* Ba2Pd3Ga4Sn (C222), neutral Ga vacancy (site 1 of 3), 30-atom cell, from the pure elements: HSE06 (remark: doubtful: it includes the strain energy of another functional's geometry) formation energy 1.21 eV
* CrFe₂Pt₉ (P4/mmm, tetragonal), neutral vacancy on the Fe sublattice (V_Fe), relative to the pure elements, supercell of 48 atoms: r²SCAN (remark: not the ground state) formation energy 1.49 eV
* As₅Nb₂P₃Ta₂ (Cm, monoclinic), neutral vacancy on the P sublattice (V_P) (next to 3 As, 3 Nb and 2 Ta), relative to the pure elements, supercell of 36 atoms: r²SCAN formation energy 2.74 eV
* BMg₂Pt₆ (Fm3̄m, cubic), neutral Mg antisite on the Pt site (Mg_Pt), relative to the pure elements, supercell of 36 atoms: PET-OMat-S (machine-learned potential) formation energy -0.46 eV
* Y4Co4Ga (C2/m), neutral Co vacancy (10-fold site), 27-atom cell, from the pure elements: SevenNet-l3i5 (machine-learned potential) formation energy 0.71 eV
* Pd7ZnAs2Te2 (I4/mmm), neutral Pd vacancy (6-fold site), 24-atom cell, from the pure elements: vdW-DF-C09 (remark: doubtful: it includes the strain energy of another functional's geometry) formation energy 1.52 eV
* AlC₄TaTi₆ (P6̄m2, hexagonal), neutral interstitial O (Oᵢ), relative to the pure elements, supercell of 48 atoms: HSE06 (remark: doubtful: it includes the strain energy of another functional's geometry) formation energy -5.15 eV
* Sr5Ge2Si (I4/mcm), neutral N interstitial, 32-atom cell, from the pure elements: PET-OMat-S (machine-learned potential) formation energy -0.90 eV
* MgTl2SnS4 (I-42m), neutral Sn vacancy, 32-atom cell, from the pure elements: r²SCAN+rVV10 (remark: doubtful: the cell's symmetry or starting geometry may have kept it from a lower structure) formation energy 6.06 eV
* Al₆As₅GaP₂ (R3m, rhombohedral), neutral vacancy on the As sublattice (V_As) (site 1 of 5), relative to the pure elements, supercell of 42 atoms: PBEsol formation energy 3.30 eV
* AlCu₃Ti₄ (P4mm, tetragonal), neutral vacancy on the Ti sublattice (V_Ti) (site 3 of 4), relative to the pure elements, supercell of 32 atoms: r²SCAN formation energy 2.88 eV
* Ag₃In (C2/m, monoclinic), neutral vacancy on the Ag sublattice (V_Ag) (site 3 of 3), supercell size: 32 atoms, chemical potential limit: In-rich: r²SCAN formation energy 0.46 eV
* Mo₂Se₈VW (P3m1, trigonal), neutral vacancy on the Se sublattice (v_Se) (site 5 of 8), relative to the pure elements, supercell of 36 atoms: HSE06 (remark: doubtful: it includes the strain energy of another functional's geometry) formation energy 3.14 eV
* Ir₈Nb (I4/mmm, tetragonal), neutral Nb antisite on the Ir site (Nb_Ir) (next to 11 Ir and 1 Nb), supercell size: 27 atoms, chemical potential limit: Nb-rich: PBEsol formation energy -1.36 eV
* La2Ir3PdSi4 (P-4m2), neutral Si vacancy (site 1 of 3), 30-atom cell, from the pure elements: optB88-vdW (remark: doubtful: it includes the strain energy of another functional's geometry) formation energy 2.17 eV
* PdPtSi (P4/nmm, tetragonal), neutral Pd antisite on the Si site (Pd_Si), relative to the pure elements, supercell of 24 atoms: HSE06 (remark: doubtful: it includes the strain energy of another functional's geometry) formation energy 2.57 eV
* AsHf₄PSb₂ (P3̄m1, trigonal), neutral As interstitial (Asᵢ), relative to the pure elements, supercell of 32 atoms: HSE06 (remark: doubtful: it includes the strain energy of another functional's geometry) formation energy 3.59 eV
* AlN₄NbW₂ (Pm, monoclinic), neutral vacancy on the N sublattice (V_N) (site 1 of 4), relative to the pure elements, supercell of 32 atoms: r²SCAN+SOC formation energy 2.10 eV
* RhTaZn₂ (P4mm, tetragonal), neutral vacancy on the Ta sublattice (V_Ta), relative to the pure elements, supercell of 32 atoms: HSE06 (remark: doubtful: it includes the strain energy of another functional's geometry) formation energy 2.36 eV
* Ge₅Sn (P2₁, monoclinic), neutral vacancy on the Ge sublattice (V_Ge) (site 4 of 5), supercell size: 24 atoms, chemical potential limit: Sn-rich: PBEsol formation energy 1.87 eV
* Ba₄S₂Sb (P2₁/m, monoclinic), neutral Ba interstitial (Baᵢ), relative to the pure elements, supercell of 28 atoms: LDA (remark: doubtful: it includes the strain energy of another functional's geometry) formation energy 1.48 eV
* BCuSSe (I2₁2₁2₁, orthorhombic), neutral vacancy on the Cu sublattice (V_Cu), relative to the pure elements, supercell of 32 atoms: LDA (remark: doubtful: it includes the strain energy of another functional's geometry) formation energy 0.63 eV
* Ge₂LaMgPt (I4̄m2, tetragonal), neutral vacancy on the Ge sublattice (V_Ge), relative to the pure elements, supercell of 25 atoms: PBEsol formation energy 1.37 eV
* Mg₃S₂Se (Cc, monoclinic), neutral vacancy on the S sublattice (V_S) (site 2 of 2), relative to the pure elements, supercell of 48 atoms: HSE06 formation energy 4.57 eV